First-principles data

With DFT (r2SCAN), we obtain for an additional atom of iridium in cubic cobalt disilicide [Fm-3m] (on a Co site, having kicked out the Co atom) (remark: not checked against measurements) a formation energy relative to the most stable Ir site in the extreme Co-rich limit, where a native defect has zero formation energy of 0.08 eV, a formation energy relative to the most stable Ir site in the extreme Si-rich limit, where a native defect has zero formation energy of 1.02 eV and a defect formation energy relative to the lowest-energy Ir site, with chemical potentials halfway between their extremes of 0.55 eV.